DFT results

La5Se7 (C2/m); r2SCAN, for the best-conducting or the mean polarisation; photon energy at which transitions between bands give an ε2 of 1 for the best-conducting or the mean polarisation 1.87 eV; energy of the lowest plasmon for the best-conducting or the mean polarisation 0.95 eV
HgSbP (R3m); r2SCAN, for the best-conducting or the mean polarisation; photon energy at which transitions between bands give an ε2 of 1 for the best-conducting or the mean polarisation 1.13 eV; energy of the lowest plasmon for the best-conducting or the mean polarisation 0.54 eV
Ba₄SnSb (I4₁/amd); r2SCAN+rVV10, for the best-conducting or the mean polarisation; photon energy at which transitions between bands give an ε2 of 1 for the best-conducting or the mean polarisation 0.90 eV; energy of the lowest plasmon for the best-conducting or the mean polarisation 0.59 eV
Bi₅Fe₂O₁₂ (C2/m); r2SCAN, for the best-conducting or the mean polarisation; photon energy at which transitions between bands give an ε2 of 1 for the best-conducting or the mean polarisation 0.56 eV
Sc₄CP₂ (R-3m); r2SCAN, for the best-conducting or the mean polarisation; photon energy at which transitions between bands give an ε2 of 1 for the best-conducting or the mean polarisation 0.31 eV
Rb₃In₂Sb₂ (Immm); r2SCAN+rVV10, for the best-conducting or the mean polarisation; photon energy at which transitions between bands give an ε2 of 1 for the best-conducting or the mean polarisation 1.35 eV; energy of the lowest plasmon for the best-conducting or the mean polarisation 0.53 eV
ZnCr₂Te₄ (Fd-3m); r2SCAN, for the best-conducting or the mean polarisation; photon energy at which transitions between bands give an ε2 of 1 for the best-conducting or the mean polarisation 0.95 eV
Y₂AsO (R-3m); r2SCAN, for the best-conducting or the mean polarisation; photon energy at which transitions between bands give an ε2 of 1 for the best-conducting or the mean polarisation 0.76 eV; energy of the lowest plasmon for the best-conducting or the mean polarisation 1.54 eV